| crystal | space group | system | theory | result |
|---|---|---|---|---|
| AlAs5BGa3(100) surface | Imm2 | 7.7 Å film | DFT (r2SCAN) | valence band maximum below the vacuum level 5.0 eV |
| CdSiP2 | I-42d | (110) surface, 14.0 Å film | hybrid DFT (HSE06) | valence band maximum below the vacuum level 5.9 eV |
| CdGaSbTe | R3m | (11-20) surface, 4.4 Å film | hybrid DFT (HSE06) | calculated band gap 2.2 eV |
| Ni3Sn-type La3Al | P63/mmc | (0001) surface, 10.7 Å film | r²SCAN+SOC | density of states within about 0.2 eV of the Fermi energy 1.025 states/eV per atom |
| 6R-TaS2 | R3m | - | r²SCAN+D3(BJ)+SOC | density of states within about 0.4 eV of the Fermi energy 0.502 states/eV per atom |
| Ni3Si | Pm-3m | Re incorporated on the Si sublattice (ReSi), 1 in 8 | optB88-vdW | density of states within about 0.4 eV of the Fermi energy 0.647 states/eV per atom |
| Sc2TeSe | R3m | I substituting for Te, 1 in 7 | vdW-DF3-opt2 | density of states within about 0.4 eV of the Fermi energy 0.607 states/eV per atom |
| ordered Ba0.5Sr0.5Nb2O6 | P2/m | - | DFT (r2SCAN) | mass per unit volume 5.343 g/cm3; average distance from each atom to its closest neighbor 1.985 angstrom; lattice parameter along the a axis 6.028 angstrom; cell length b 3.874 angstrom; lattice constant c 10.50 angstrom; lattice angle β of the conventional cell 90.69 deg |